DFT results

According to r²SCAN, Ba2HfTaO6 in Fm-3m has a formation energy of -3.38 eV per atom.